First-principles data

An O atom (neighbours Zn at 1.96 Å (which has 4 O), Zn at 2.03 Å (4 O), In at 2.19 Å (6 O), In at 2.23 Å (6 O); 2.58 Å from the defect) at an O vacancy (charge +2; the missing O was bonded to 1 Ga and 2 Zn; nearest metals Zn at 2.2 Å, Ga at 2.5 Å, Zn at 2.8 Å, Ga at 3.1 Å and Ga at 3.5 Å) in glassy InGaZnO4 (smeared by 1 eV, energy axis anchored to the peak position measured for ZnO) was studied in r2SCAN with a full core hole (remark: such values missed their lab check; a learned potential made the glass), where its photon energy at which the O K-edge absorption cross section first reaches 0.25 Mb equals 531.82 eV, its intensity-weighted mean energy of the O K-edge absorption (528–548 eV) equals 538.51 eV, its position of the 1st of 3 absorption peaks at the O K edge equals 533.6 eV, its hν at the 2nd of 3 O K-edge absorption maxima equals 538.3 eV and its position of the 3rd of 3 oxygen K-edge X-ray absorption peaks equals 542.4 eV.
An O atom (of a hydroxyl; neighbours Zn at 2.06 Å (which has 4 O), Zn at 2.11 Å (4 O), In at 2.25 Å (6 O); H at 1.001 Å; 1.0 Å from the defect) at interstitial H (charge +1; as a hydroxyl; nearest metals Zn at 2.4 Å, Zn at 2.5 Å, In at 2.5 Å, Zn at 2.5 Å and Ga at 2.6 Å) in amorphous InGaZnO_x (In/Ga/Zn molar ratio 5/1/6) (smeared by 1 eV, energy axis anchored to the peak position measured for ZnO) was studied in r2SCAN with half a core hole (remark: such values missed their lab check; a learned potential made the glass), where its photon energy at which the O K-edge absorption cross section first reaches 0.25 Mb equals 533.47 eV, its intensity-weighted mean energy of the O K-edge absorption (528–548 eV) equals 540.03 eV, its position of the 1st of 2 absorption peaks at the O K edge equals 535.3 eV and its hν at the 2nd of 2 O K-edge absorption maxima equals 540.8 eV.
An O atom (neighbours Ga at 1.76 Å (which has 4 O), Ga at 1.84 Å (4 O), Ga at 2.31 Å (5 O); 2.77 Å from the defect) at an O vacancy (charge +2; the missing O was bonded to 3 Ga; nearest metals Ga at 2.1 Å, Ga at 2.4 Å, Ga at 3.0 Å, Ga at 3.2 Å and Ga at 3.5 Å) in glassy Ga2O3 (smeared by 1 eV, energy axis anchored to the peak position measured for ZnO) was studied in r2SCAN with half a core hole (remark: such values missed their lab check; a learned potential made the glass; the structure isn't a minimum in HSE06; includes a lasting rearrangement of the glass), where its photon energy at which the O K-edge absorption cross section first reaches 0.25 Mb equals 532.28 eV, its intensity-weighted mean energy of the O K-edge absorption (528–548 eV) equals 539.26 eV, its position of the 1st of 2 absorption peaks at the O K edge equals 534.9 eV and its hν at the 2nd of 2 O K-edge absorption maxima equals 539.7 eV.
Within LAK with a full core hole on r2SCAN geometries, the mean spectrum of 8 random O atoms in amorphous indium gallium oxide with an atomic In:Ga ratio of 3:1 (pristine structure from quench run 1, 1 eV line broadening, absolute energy scale set by the measured peak of ZnO) (remark: such values missed their lab check; a learned potential made the glass) is found to have a photon energy at which the O K-edge absorption cross section first reaches 0.25 Mb of 531.91 eV, an intensity-weighted mean energy of the O K-edge absorption (528–548 eV) of 538.40 eV, a position of the 1st of 2 absorption peaks at the O K edge of 533.8 eV and a hν at the 2nd of 2 O K-edge absorption maxima of 538.3 eV.
An O atom (of a hydroxyl; neighbours In at 2.11 Å (which has 5 O), In at 2.14 Å (6 O); H at 0.988 Å; 0.99 Å from the defect) at interstitial H (charge +1; as a hydroxyl; nearest metals In at 2.4 Å, In at 2.6 Å, In at 2.8 Å, In at 2.9 Å and In at 3.4 Å) in amorphous InGaZnO_x (In/Ga/Zn molar ratio 3/1/2) (smeared by 1 eV, energy axis anchored to the peak position measured for ZnO) was studied in r2SCAN with half a core hole (remark: such values missed their lab check; a learned potential made the glass), where its photon energy at which the O K-edge absorption cross section first reaches 0.25 Mb equals 533.23 eV, its intensity-weighted mean energy of the O K-edge absorption (528–548 eV) equals 539.94 eV, its position of the 1st of 3 absorption peaks at the O K edge equals 535.1 eV, its hν at the 2nd of 3 O K-edge absorption maxima equals 539.2 eV and its position of the 3rd of 3 oxygen K-edge X-ray absorption peaks equals 541.3 eV.
An O atom (neighbours Ga at 1.81 Å (which has 4 O), Zn at 1.93 Å (4 O), Zn at 1.98 Å (4 O)) in amorphous InGaZnO_x (In/Ga/Zn molar ratio 2/1/1) (pristine structure from quench run 3, 1 eV line broadening, absolute energy scale set by the measured peak of ZnO) was studied in LAK with a full core hole on r2SCAN geometries (remark: such values missed their lab check; a learned potential made the glass), where its photon energy at which the O K-edge absorption cross section first reaches 0.25 Mb equals 532.12 eV, its intensity-weighted mean energy of the O K-edge absorption (528–548 eV) equals 538.40 eV, its position of the 1st of 3 absorption peaks at the O K edge equals 535.6 eV, its hν at the 2nd of 3 O K-edge absorption maxima equals 540.6 eV and its position of the 3rd of 3 oxygen K-edge X-ray absorption peaks equals 547.1 eV.
Within r2SCAN with half a core hole, an O atom (neighbours Zn at 1.94 Å (which has 4 O), In at 2.13 Å (6 O), In at 2.14 Å (6 O), Zn at 2.18 Å (5 O)) in amorphous indium zinc oxide with an atomic In:Zn ratio of 1:1 (pristine structure from quench run 2, 1 eV line broadening, absolute energy scale set by the measured peak of ZnO) (remark: such values missed their lab check; a learned potential made the glass) is found to have a photon energy at which the O K-edge absorption cross section first reaches 0.25 Mb of 531.28 eV, an intensity-weighted mean energy of the O K-edge absorption (528–548 eV) of 538.44 eV, a position of the 1st of 2 absorption peaks at the O K edge of 533.3 eV and a hν at the 2nd of 2 O K-edge absorption maxima of 538.2 eV.
Within LAK with a full core hole on r2SCAN geometries, an O atom (neighbours Ga at 1.85 Å (which has 4 O), Zn at 2.09 Å (5 O), In at 2.11 Å (6 O), Ga at 2.32 Å (5 O)) in amorphous InGaZnO_x (In/Ga/Zn molar ratio 4/2/3) (pristine structure from quench run 1, 1 eV line broadening, absolute energy scale set by the measured peak of ZnO) (remark: such values missed their lab check; a learned potential made the glass) is found to have a photon energy at which the O K-edge absorption cross section first reaches 0.25 Mb of 532.17 eV, an intensity-weighted mean energy of the O K-edge absorption (528–548 eV) of 538.52 eV, a position of the 1st of 2 absorption peaks at the O K edge of 533.6 eV and a hν at the 2nd of 2 O K-edge absorption maxima of 541.0 eV.
Within LAK with a full core hole on r2SCAN geometries, an O atom (neighbours Ga at 1.84 Å (which has 5 O), Ga at 1.87 Å (5 O), In at 2.08 Å (5 O)) in amorphous In-Ga-Zn oxide (In:Ga:Zn = 1:2:1) (defect-free, quenched sample 3, 1 eV broadening, energy scale calibrated to ZnO's measured peak) (remark: such values missed their lab check; a learned potential made the glass) is found to have a photon energy at which the O K-edge absorption cross section first reaches 0.25 Mb of 532.37 eV, an intensity-weighted mean energy of the O K-edge absorption (528–548 eV) of 538.95 eV, a position of the 1st of 3 absorption peaks at the O K edge of 534.1 eV, a hν at the 2nd of 3 O K-edge absorption maxima of 538.2 eV and a position of the 3rd of 3 oxygen K-edge X-ray absorption peaks of 540.4 eV.
Within r2SCAN with half a core hole, an O atom (neighbours Zn at 1.90 Å (which has 4 O), Zn at 1.92 Å (4 O), Zn at 2.14 Å (4 O), In at 2.15 Å (5 O)) in amorphous In-Ga-Zn oxide (In:Ga:Zn = 1:3:6) (defect-free, quenched sample 4, 1 eV broadening, energy scale calibrated to ZnO's measured peak) (remark: such values missed their lab check; a learned potential made the glass) is found to have a photon energy at which the O K-edge absorption cross section first reaches 0.25 Mb of 532.24 eV, an intensity-weighted mean energy of the O K-edge absorption (528–548 eV) of 538.69 eV, a position of the 1st of 3 absorption peaks at the O K edge of 534.4 eV, a hν at the 2nd of 3 O K-edge absorption maxima of 537.0 eV and a position of the 3rd of 3 oxygen K-edge X-ray absorption peaks of 545.4 eV.